DFT results

Compound, Method, Theoretical band gap of HfNCl [eV], Theoretical band gap of InOCl [eV]
bilayer with InOCl on top of HfNCl, HSE06 with r²SCAN's spin-orbit shift, 3.37, 4.25